First-principles data

With PBEsol ΔSCF on r2SCAN geometries, we obtain for the complex formed by a substitutional Zr impurity at the La site and a substitutional Hf impurity at the La site in A-type lanthanum(III) oxide (charge +2, on the O site with 4 La at 2.37 to 2.45 Å, atom: Hf with 6 O at 2.11 to 2.16 Å, part of the defect) (remark: such values missed their lab check, which had only other elements; the frozen core may make Hf's shifts 10 to 20% too large) a Hf 4f core-level binding energy shift relative to substitutional Hf on the La site in charge state +1 of 0.11 eV.

With PBEsol ΔSCF on HSE06 geometries, we obtain for a Hf atom (bonded to 7 O at 2.00 to 2.80 Å; 4.0 Å from the defect's centre; 1.5 Å into the monoclinic HfO2 from the interface) at an O vacancy with added N (charge +3; 0.6 Å into the amorphous SiO2 from the interface) in a stack of monoclinic HfO2(001) on amorphous SiO2 (remark: atoms' shifts narrowly missed their lab check; one small model of the interface; includes a wider rearrangement of the stack; atoms move off their sites; the atoms were relaxed in a higher electronic state; the frozen core made Hf's shifts 21% too large in test molecules) a Hf 4f BE shift vs. the same atom without the defect of 0.81 eV, an initial-state contribution to the Hf 4f core-level shift relative to the same atom without the defect of 0.88 eV and a final-state relaxation contribution to the Hf 4f BE shift vs. the same atom with no defect of -0.07 eV.